DFT results

When Zn2Fe3Ge (space group R-3m) (spins up-up-down) is calculated with DFT (PBEsol), the mean nearest-neighbour distance is 2.473 Å.
We ran DFT (r2SCAN) on PtGaV6 (space group Pm-3) and found that its D_calc is 8.711 g/cm^3, its mean nearest-neighbour distance is 2.446 Å, its unit-cell parameter a is 4.773 Å and its ⟨d_NN⟩ (Pt site, 12-fold coordination) is 2.665 Å.